2H-molybdenum(IV) telluride, substitutional germanium impurity at the molybdenum site by DFT-HSE06 → minimum Ge–Te interatomic distance in charge state -2 2.67 Å, off-centre displacement of the Ge atom at charge -2 0.87 Å